Simulation summary

SnGeN₂ (Ima2, No. 46), +1.5% equibiaxial strain in (001), other strain components zero; PBEsol; mean nearest-neighbour distance: 1.970 Å; minimum first-shell coordination distance d_min of Sn: 2.261 Å; maximum distance from Sn to its first-shell neighbors: 2.270 Å
PbSnSSe (R3m, No. 160), +2.25% shear deformation between [11̄00] and [0001]; PBE; mean nearest-neighbour distance: 2.908 Å; minimum first-shell coordination distance d_min of S: 2.887 Å; maximum distance from S to its first-shell neighbors: 3.088 Å
Ag₃CuI₄ (P4̄3m, No. 215), +2.4% equibiaxial strain in (110), other strain components zero; PBE; mean nearest-neighbour distance: 2.771 Å; minimum first-shell coordination distance d_min of Ag: 2.905 Å; maximum distance from Ag to its first-shell neighbors: 2.918 Å
CdZnO2 (P3m1), on the lattice of MgZnO2; PBE; mean nearest-neighbour distance: 1.970 Å; ⟨dNN⟩ (Cd site, 4-fold coordination): 2.084 Å
NiBr₂ (P4₂/mnm, No. 136), fixed CrBr₂ cell; rev-vdW-DF2; mean nearest-neighbour distance: 2.468 Å; ⟨dNN⟩ (Ni site, 4-fold coordination): 2.468 Å
KTiPCl (R3m, No. 160), fixed KTiPBr cell; PBEsol; mean nearest-neighbour distance: 2.720 Å; ⟨dNN⟩ (Cl site, 3-fold coordination): 2.827 Å
SnYSbTe₄, freestanding sheet; PBE; mean nearest-neighbour distance: 3.071 Å; thickness t measured between outermost atomic centres: 11.02 Å; unit-cell edge length a: 4.395 Å; ⟨dNN⟩ (Y site, 6-fold coordination): 3.108 Å
ZnSiS₃, freestanding sheet; PBEsol; mean nearest-neighbour distance: 2.296 Å; thickness t measured between outermost atomic centres: 5.860 Å; unit-cell edge length a: 3.439 Å; average distance from the S site to its first coordination shell: 2.500 Å
RbSn₂AsBr₂ (P6̄m2, No. 187), fixed RbPb₂AsBr₂ cell; PBEsol; mean nearest-neighbour distance: 3.151 Å; ⟨dNN⟩ (Sn site, 7-fold coordination): 3.168 Å
SnSi₇ (P3m1, No. 156), +2% equibiaxial strain in (0001), other strain components zero; PBEsol; mean nearest-neighbour distance: 2.402 Å; minimum first-shell coordination distance d_min of Sn: 2.527 Å; maximum distance from Sn to its first-shell neighbors: 2.607 Å
cubic double perovskite Sr₂NiWO₆, -2.4% equibiaxial strain in (111), other strain components zero; PBEsol; mean nearest-neighbour distance: 2.065 Å; minimum first-shell coordination distance d_min of Sr: 2.706 Å; maximum distance from Sr to its first-shell neighbors: 2.750 Å
TiTaSiGe (Pmm2), +2% uniaxial strain along [010], other dimensions held; r2SCAN; mean nearest-neighbour distance: 2.620 Å; minimum first-shell coordination distance d_min of Si: 2.591 Å; maximum distance from Si to its first-shell neighbors: 2.731 Å
K2ClBr (R-3m), -3% biaxial strain in the (0001) plane, other dimensions held; PBEsol; mean nearest-neighbour distance: 3.098 Å; minimum first-shell coordination distance d_min of K: 3.071 Å; maximum distance from K to its first-shell neighbors: 3.178 Å
GeSi2O6 (C2), +2% uniaxial strain along [001], other dimensions held; PBE; mean nearest-neighbour distance: 1.646 Å; minimum first-shell coordination distance d_min of Ge: 1.756 Å; maximum distance from Ge to its first-shell neighbors: 1.758 Å
YTaO₄ (Cmmm, No. 65), fixed ScTaO₄ cell; r2SCAN; mean nearest-neighbour distance: 1.969 Å; ⟨dNN⟩ (Y site, 6-fold coordination): 2.147 Å
TaMo₃S₆Se₂ (Imm2, No. 44), +2% axial strain along [100] at fixed cross-section; PBE+D3(BJ); mean nearest-neighbour distance: 2.432 Å; minimum first-shell coordination distance d_min of S: 2.396 Å; maximum distance from S to its first-shell neighbors: 2.451 Å